Calculated properties

LaAgCuAl3 (space group P-6m2) was studied in DFT-PBEsol, where its density of states within about 0.2 eV of the Fermi level equals 0.308 states/eV per atom, its shear modulus (Hill average) equals 56.05 GPa, its Young's modulus (Hill average) equals 140.8 GPa, its elastic constant C11 equals 156.9 GPa, its elastic constant C12 equals 56.64 GPa and its elastic constant C13 equals 65.17 GPa. Within DFT (LDA), Ga7Al (space group Fm-3m) is found to have a density of states within about 0.2 eV of the Fermi level of 0.390 states/eV per atom. Within vdW-DF, TiRuNiZn (space group Pmmm) (in the ScRuNiZn lattice) (remark: doubtful) is found to have a density of states within about 0.2 eV of the Fermi level of 0.283 states/eV per atom. Au4SnSb (space group P4mm) was studied in vdW-DF, where its density of states within about 0.2 eV of the Fermi level equals 0.379 states/eV per atom. Pt2CdZn (space group Pmmm) was studied in MS0, where its density of states within about 0.2 eV of the Fermi level equals 0.239 states/eV per atom and its mean Fermi velocity equals 10.07 10⁵ m/s. Within hybrid DFT (HSE06), PtNiSi (space group P42/mmc) is found to have a density of states within about 0.2 eV of the Fermi level of 0.234 states/eV per atom. BaSrAuAg (space group F-43m) was studied in MS2, where its density of states within about 0.2 eV of the Fermi level equals 0.722 states/eV per atom and its mean Fermi velocity equals 5.203 10⁵ m/s. BaZnAl3 (space group I4mm) was studied in WC, where its density of states within about 0.2 eV of the Fermi level equals 0.345 states/eV per atom. SrCa2Zn (space group P4/mmm) was studied in DFT-PBEsol, where its density of states within about 0.2 eV of the Fermi level equals 0.980 states/eV per atom, its mean Fermi velocity equals 3.396 10⁵ m/s, its Drude plasma energy (mean over directions) equals 3.606 eV, its Drude plasma energy (in the basal plane) equals 3.507 eV, its Drude plasma energy (along c) equals 3.795 eV and its resistivity times mean free path, ρλ (mean over directions) equals 18.96 10⁻¹⁶ Ω m². Within WC, FeCu4S4 (space group I-42m) is found to have a density of states within about 0.2 eV of the Fermi level of 0.324 states/eV per atom, a spin polarisation near the Fermi level of 94.57 % and a largest spin moment on one atom of 2.959 μB. MgZr3 (space group Pmm2) was studied in DFT-PBEsol (remark: doubtful: the average over energy may be far from the value at the Fermi level itself, and can even change the other way), where its density of states within about 0.2 eV of the Fermi level equals 1.123 states/eV per atom. Y4BiP2Se (space group P2/m) was studied in r2SCAN+D3(BJ), where its density of states within about 0.2 eV of the Fermi level equals 0.258 states/eV per atom. Within BEEF-vdW, CaAg3Ga2 (space group P6/mmm) is found to have a density of states within about 0.2 eV of the Fermi level of 0.423 states/eV per atom. IrPdCuGa (space group F-43m) (-2% biaxial strain in the (001) plane) was studied in HSEsol+SOC, where its density of states within about 0.2 eV of the Fermi level equals 0.226 states/eV per atom, its mean Fermi velocity equals 8.016 10⁵ m/s, its energy relative to the unstrained cell equals 6.906 meV/atom and its mean in-plane stress, positive in tension equals -4.010 GPa. Within MS-B86bl, Ti4TaCo5 (space group P4/mmm) is found to have a density of states within about 0.2 eV of the Fermi level of 0.704 states/eV per atom, a spin polarisation near the Fermi level of 31.48 % and a largest spin moment on one atom of 1.178 μB. Within DFT (r2SCAN), TlNiF6 (space group R-3) is found to have a density of states within about 0.2 eV of the Fermi level of 0.361 states/eV per atom, a spin polarisation near the Fermi level of 100 % and a largest spin moment on one atom of 0.943 μB. Within MS1, CaRuPtSi2 (space group I-4m2) is found to have a density of states within about 0.2 eV of the Fermi level of 0.293 states/eV per atom. Mo2VC (space group P63/mmc) (in the Ti2VC lattice) was studied in r2SCAN+D3(BJ), where its density of states within about 0.2 eV of the Fermi level equals 0.562 states/eV per atom, its spin polarisation near the Fermi level equals 23.01 % and its largest spin moment on one atom equals 1.259 μB. Ti2CSi MAX phase (+1% (0001) biaxial strain) was studied in DFT-PBEsol, where its density of states within about 0.2 eV of the Fermi level equals 0.378 states/eV per atom, its energy relative to the unstrained cell equals 2.658 meV/atom and its mean in-plane stress, positive in tension equals 3.269 GPa. Within hybrid DFT (HSE06), HfRh2Ni (space group P4/mmm) is found to have a density of states within about 0.2 eV of the Fermi level of 0.688 states/eV per atom and a mean Fermi velocity of 4.260 10⁵ m/s. SrCuO2 (space group P4/mmm) (in the CaCuO2 lattice) was studied in DFT-PBEsol, where its density of states within about 0.2 eV of the Fermi level equals 0.176 states/eV per atom, its mean Fermi velocity equals 6.731 10⁵ m/s and its largest spin moment on one atom equals 0.000 μB. PtRh3 (space group Pm-3m) was studied in hybrid DFT (HSE06), where its density of states within about 0.2 eV of the Fermi level equals 0.994 states/eV per atom and its mean Fermi velocity equals 5.555 10⁵ m/s. Within optB88-vdW, GaInNAs (space group Pmn21) is found to have a density of states within about 0.2 eV of the Fermi level of 0.029 states/eV per atom. Within DFT (r2SCAN), Co (space group Pm-3n) is found to have a density of states within about 0.2 eV of the Fermi level of 1.071 states/eV per atom, a spin polarisation near the Fermi level of -76.10 % and a largest spin moment on one atom of 1.992 μB. In the lab, Co (phase not stated) shows an ordered moment of 1.71 μB (for Co, net of 3d and 4s parts, neutron diffraction).